Simulation summary

rhombohedral Ag2Si [R-3m], in the Li2Si lattice | r2SCAN | mean NN distance: 2.555 Å | mean radius of the first coordination shell around the silver site: 2.897 Å